Simulation summary

* CaAgGe2O6 (C2/c): r2SCAN and HSE06 electronic permittivity 3.83, refractive index 1.96, birefringence 0.280, reflectance below the gap 0.105, electronic polarisability 15.9 Å³ per formula unit, highest polar longitudinal frequency 875 cm-1
* CaGa2Se4 (Cccm): r2SCAN and r2SCAN+rVV10 electronic permittivity 6.34, ionic permittivity 5.33, refractive index 2.52, birefringence 0.335, reflectance below the gap 0.186, electronic polarisability 26.7 Å³ per formula unit